First-principles data

r²SCAN gives Ta at the Σ19 (116)[1-10] STGB in bcc Mo (1 solute atom per 0.61 nm²) (remark: this method missed its lab check) a segregation energy at the most stable site, relative to a substitutional site in bulk Mo (negative = favorable segregation) of -0.21 eV.